Within r2SCAN, interstitial O at the Si core of the vacancy-type Frank partial dislocation in SiC (carborundum) (P63mc, #186) (4H polytype, b = 1/4[0001], line direction ⟨11-20⟩, fault plane (0001), lowest-energy core found, one defect every 12.3 Å along the line) (remark: not checked against measurements) is found to have a charge transition level ε(+2/0) at the dislocation core, relative to the bulk VBM of 0.75 eV and a charge transition level ε(0/-2) in the bulk, relative to the VBM of 2.03 eV.